compound & symmetry & system & method & remark & result \\
\hline
amorphous InGaZnO4 with 6.9 OH per nm² & - & band of the Mo-O stretch of O bonded to Mo (the higher in wavenumber of 2 such; one mode per cell) at the reacting site after the step O-H* + O-MoO2Cl* → (O)2MoO2* + HCl (earlier: MoO2Cl2 binds at O-H and loses Cl as HCl), 1.2 nm² cell & rev-vdW-DF2 & not checked against measurements; one small patch, and a learned potential made the glass; the product may have lower forms & IR intensity per cell with the field normal to the surface 66 km/mol \\
rutile SnO2 & P42/mnm & Co on Sn's site, charge -1, spin 2, about D2h symmetry, nucleus: Sn with 6 O at 2.05 to 2.09 Å, 3.68 Å from the atom with the most spin, mean of 4 alike & HSE06 hybrid DFT & the isotropic part lacks core polarization & Fermi contact term of the ¹¹⁹Sn hyperfine interaction -3.01 MHz; A_dip(¹¹⁹Sn) (A∥ = A_iso + 2A_dip) -1.52 MHz \\
Nb6 cluster adsorbed on the clean (-111) surface of monoclinic HfO2 & - & unreacted with the surface & r2SCAN+rVV10 & this method missed its lab check; the flat form isn't level & energy of the non-flat (heaped or upright) geometry referenced to the flat-lying geometry -0.96 eV \\
carbon-doped oxide (SiCOH) with one CH3 for every three Si (amorphous Si30C10O55H30 model) & - & reaction Si-CH3 + HBr → Si-Br + CH4 of one molecule with one Si-CH3 bond, at one 1.83 Å bond picked for a low transition state, with the attacked Si bonded to 3 O and 1 C, and the leaving C to 3 H and 1 Si at angles of 110°, 110° and 112° to the bond & r2SCAN on r2SCAN+rVV10 geometries & not checked against measurements; the glass is a bond-switching model & energy of the molecular precursor state relative to the gas-phase molecule plus the empty glass 0.01 eV \\
a-GaZnO (Ga:Zn = 1:1) & - & O atom (bonded to 2 Ga and 2 Zn; to 2 Ga and 1 Zn without the defect; 2.05 Å from the defect) at an O vacancy (charge +2; the missing O was bonded to 2 Ga and 1 Zn; nearest metals Ga at 1.7 Å, Ga at 2.0 Å, Zn at 2.3 Å, Ga at 2.6 Å and Ga at 2.7 Å) & HSE06 on r2SCAN geometries & such values missed their lab check; a learned potential made the glass & ¹⁷O quadrupole coupling C_Q (eQV_zz/h) -2.81 MHz \\
the reaction MoCl4* + H* → MoCl3* + HCl* on Si-terminated Mo3Si(110) precovered with 14.8 H per nm² & - & 1.35 nm² cell & harmonic transition-state theory on optB88-vdW//rev-vdW-DF2 & the same calculation in rev-vdW-DF2 missed its lab check on clean surfaces' barriers; an adsorbed state may be short-lived; the layer rearranges into a higher form than its reference, and a lower one may exist; the barrier may be too low, as DFT didn't follow the whole path; only an estimate, as no saddle converged; may be too fast, as any rise to the separated fragments isn't counted & lg(kf/s⁻¹) at 200 °C, site-normalised, unit coverages -15.0; lg(kf/s⁻¹) at 300 °C, site-normalised, unit coverages -10.0; lg(kf/s⁻¹) at 400 °C, site-normalised, unit coverages -6.5 \\
clean platinum (111) surface & - & ordered monolayer of the phosphonic acid C7H9O3P (R-PO(OH)2 → RPO3H* + ½ H2, R = benzyl) & r2SCAN+rVV10 on rev-vdW-DF2 geometries & not checked against measurements; a small difference, which magnifies errors; at one density or more, includes a rearrangement of the surface & differential reaction energy per molecule from 3.75 to 4.28 molecules/nm² (negative = favorable) -0.3 eV \\
beta-gallium(III) oxide & - & Ca substituting for Ga (CaGa), charge +1, spin 1, on the Ga site with 6 O at a mean 2.00 Å, about C1 symmetry, nucleus: O with 2 Ga at 1.91 to 2.06 Å and 1 Ca at 2.31 Å, with the most spin & HSE06 hybrid DFT & - & ¹⁷O A_iso -29.2 MHz; ¹⁷O dipolar hyperfine coupling T (A∥ = a_iso + 2T) -61.8 MHz; ¹⁷O NQCC -13.9 MHz; nuclear quadrupole coupling asymmetry η 0.56; Voronoi spin population of the atom 0.832 electrons; net s-electron spin within the atom's projector augmented-wave sphere 0.013 electrons \\
amorphous mixed oxide of indium, gallium and zinc in the atomic proportions 1:1:4 & - & Zn atom (bonded to 5 O at 1.91 to 2.19 Å), defect-free, quenched sample 6 & HSE06 on r2SCAN geometries & such values missed their lab check; a learned potential made the glass; the sign means little, as η is near 1 & ⁶⁷Zn NMR quadrupolar coupling parameter C_Q 22.5 MHz \\
Ni(tmeda)(CH3)Cl* + H* → Ni(tmeda)Cl* + CH4* on the Ni(111) surface & - & tmeda: tetramethylethylenediamine & rev-vdW-DF2 & this method puts whole depositions too far uphill & ΔrE for separately adsorbed species -0.78 eV \\
cubic gallium(III) arsenide & - & Rh substituting for Ga (RhGa), net spin 0 μB at charge +2 and 1 μB at charge +1 & DD-r2SCAN & such values missed their lab check & Franck–Condon energy EFC in final charge state +2, from the ground-state geometry of initial charge state +1 0.13 eV; Huang–Rhys factor S for relaxation in charge state +2 from the geometry of charge state +1 9.6; effective phonon energy ħΩ in charge state +2, along the +2/+1 configuration coordinate 13 meV; Franck–Condon energy EFC in final charge state +1, from the ground-state geometry of initial charge state +2 0.15 eV; Huang–Rhys factor S for relaxation in charge state +1 from the geometry of charge state +2 10; effective phonon energy ħΩ in charge state +1, along the +2/+1 configuration coordinate 14 meV \\
HF/H3PO4 cleavage of the Si-O bond in Si(OH)2F-OH in water & - & 3 further explicit waters, etchant at 1 mol/L, its parts already together, associative path & PBE0-D3(BJ)/SMD//B3LYP-D4 & this method missed its lab check & effective activation Gibbs energy at 25 °C (maximum rise above the lowest preceding minimum, reactants included) 41.2 kJ/mol; log10 of the pseudo-first-order Eyring rate constant per bond in s⁻¹ at 25 °C and 1 mol/L preassociated etchant 5.6 \\